Within PBE, orthorhombic Cs₂ZrO₃ (Cmcm) is found to have a mean atomic volume of 22.4 A^3/atom.
Within r2SCAN, Ti2N2ICl (Pmmn) is found to have a mean atomic volume of 19.5 A^3/atom.
Within HSE06, Li4CuAlSe4 (I-42m) is found to have a theoretical smallest direct gap of 3.12 eV, a D_calc of 3.72 g cm⁻³ and a signed distance to the hull of all other phases (positive above) of 85 meV/atom.
trigonal BaSr₂As₂ (P3̄m1) (compare: mixture) was studied in RPBE against the same mixture, where its RPBE energy relative to the mixture of competing phases equals -17 meV/atom.
Experiment gives GaPO4 (P3121) a density of 3570 kg/m³. Within r2SCAN, tetragonal GaPO₄ (I4̄) is found to have a D_calc of 3.06 g cm⁻³, a signed distance to the hull of all other phases (positive above) of 7 meV/atom and a cohesive energy per atom of 5.24 eV per atom.
Within PBE, hexagonal CrMnGaC (P6₃mc) is found to have an E_form of -0.14 eV per atom.
double perovskite Ba₂InTaO₆ was studied in r2SCAN, where its magnetic moment per atom equals 0.00 Bohr magnetons per atom.
tetragonal Cs₂CrBr₄ (I4/mmm) was studied in r2SCAN+U (remark: the magnetic order is undecided), where its largest site-resolved magnetic moment equals 3.55 Bohr magnetons, its magnetization equals 0.15 T and its energy gain of the FM state over the most stable alternative spin configuration equals 0.0 meV per magnetic atom.
Within r2SCAN+rVV10, rhombohedral RbNa₂Au₃Bi₂ (R3̄m) is found to have an E_form of -0.36 eV per atom.
Measurements on ErH2 (Fm-3m) find a formation enthalpy of -49 kcal/mol, or -0.708 eV/atom (298 K). Within PBE, β-ErH₂ (Fm3̄m) is found to have an E_form of -0.69 eV per atom.
tetragonal SrSn₃Te₄ (P4/mmm) was studied in r2SCAN+rVV10, where its D_calc equals 5.96 g cm⁻³, its signed distance to the hull of all other phases (positive above) equals 28 meV/atom and its cohesive energy per atom equals 3.49 eV per atom.
Within a learned potential (on structures that it relaxed and DFT didn't), tetragonal LiAlO₂ (I4̄2d) (ion: Li, by: vacancy, directions: 1) is found to have an E_m(V_Li) along the lowest-barrier path (MLIP) of 0.66 eV.
Within r2SCAN+rVV10, Na2RaSb2 (I4/mmm) is found to have a magnetic moment per atom of 0.00 Bohr magnetons per atom.
Within r2SCAN0, monoclinic RbB₂F₇ (C2) is found to have a theoretical smallest direct gap of 11.75 eV, a D_calc of 2.52 g cm⁻³ and a signed distance to the hull of all other phases (positive above) of 10 meV/atom.
monoclinic LaAlN₂ (P2₁/c) was studied in r2SCAN, where its E_form equals -1.54 eV per atom.
LaYIr3Si (R-3m) was studied in r2SCAN, where its D_calc equals 12.78 g cm⁻³, its cohesive energy per atom equals 6.60 eV per atom and its total DOS at the Fermi energy equals 0.535 per eV per atom.